When Li29Zn2O(CN2)15(NH2) in Cm, monoclinic is calculated with r2SCAN, the ΔHf is -0.72 eV/atom. We ran r2SCAN+rVV10 on CuInSe2 in P-4m2 and found that its ΔHf is -0.54 eV/atom. Experimentally, CuInSe2 (I-42d) has a formation enthalpy of -200 kJ/mol. We ran r2SCAN on AgPt in P-6m2, hexagonal and found that its ΔHf is -0.07 eV/atom. When Al2InAgAs2S2 in P-4m2, tetragonal is calculated with r2SCAN+rVV10, the ΔHf is -0.63 eV/atom.